At the HISS level, interstitial O in amorphous In-Ga oxide (In:Ga = 1:2) (at a site where it rests at charge 0 as a peroxide ion, with O bonded to Ga at 1.90 Å, Ga at 2.05 Å, and O bonded to Ga at 1.97 Å, Ga at 2.01 Å) (remark: a learned potential made the glass; not checked against measurements, and a related check on crystals missed; one site in one model; includes a lasting rearrangement of the glass) shows a (0/−2) transition level below the conduction band of 1.90 eV and a (0/−2) transition level above the valence band of 2.11 eV.
According to r2SCAN meta-GGA, H interstitial in amorphous Ga-Zn-O (Ga:Zn = 1:5) (mean over samples) (remark: a learned potential made the glass; not checked against measurements; the RPA puts such levels lower in energy; some of its traps are shallow in r2SCAN, and may ionise in a larger cell) has an energy of the conduction band minimum relative to the (+1/-1) transition level, between each charge state's most favourable site of -0.65 eV.
According to r2SCAN meta-GGA, an interstitial O2 molecule in amorphous In-Zn oxide (In:Zn = 1:1) (at a site beside a void where it rests at charge 0 as a triplet O2 molecule, with O bonded to no metal, and O bonded to no metal) (remark: a learned potential made the glass; not checked against measurements, and a related check on crystals missed; one site in one model) has a (0/−2) transition level below the conduction band of -0.13 eV, a (0/−1) acceptor level below the conduction band of -0.18 eV and a (−1/−2) double acceptor level below the conduction band of -0.07 eV.
At the HISS level, N_O in a-InGaZnO₄ (at an O site originally bonded to Ga at 1.83 Å, Ga at 1.85 Å, Zn at 1.96 Å) (remark: a learned potential made the glass; not checked against measurements, and a related check on crystals missed; a single hole may be bound too weakly; one site in one model) shows a (+1/0) donor level below the conduction band of 1.87 eV, a (0/−1) acceptor level below the conduction band of 0.79 eV, a (+1/0) donor level above the valence band of 1.58 eV and a (0/−1) acceptor level above the valence band of 2.66 eV.
At the HSE06 hybrid DFT level, O interstitial in amorphous In-Ga-O (In:Ga = 1:1) (at a site where it rests at charge 0 as a peroxide ion, with O bonded to Ga at 2.00 Å, In at 2.16 Å, and O bonded to In at 2.22 Å, In at 2.34 Å, In at 2.53 Å) (remark: a learned potential made the glass; not checked against measurements, and a related check on crystals missed; the RPA puts such levels lower in energy; one site in one model) shows a (0/−2) transition level below the conduction band of 0.91 eV.
At the HSE06 hybrid DFT level, an O vacancy in amorphous In-Ga-Zn oxide (In:Ga:Zn = 2:3:1) (174-atom sample no. 2) (remark: a learned potential made the glass; not checked against measurements; the RPA puts such levels lower in energy) shows an energy of the conduction band minimum relative to the (+2/0) transition level, between each charge state's most favourable site of -0.24 eV.
According to HSE06 hybrid DFT, a peroxo defect of charge +2 arising from hole self-trapping in noncrystalline In-Zn oxide (In:Zn molar ratio 1:5) (on atoms within a few Å of an O site at the top of the valence band, originally bonded to Zn at 1.97 Å, Zn at 1.98 Å, Zn at 2.09 Å, In at 2.10 Å) (remark: a learned potential made the glass; not checked against measurements, and a related check on crystals missed; one site in one model) has a (+2/0) transition level below the conduction band of 1.40 eV and a (+2/0) transition level above the valence band of 0.72 eV.
According to DD-PBE0, an O vacancy in amorphous In2O3 (mean over samples) (remark: a learned potential made the glass; not checked against measurements; some of its traps are shallow in r2SCAN, and may ionise in a larger cell) has an energy of the conduction band minimum relative to the (+2/0) transition level, between each charge state's most favourable site of -0.34 eV.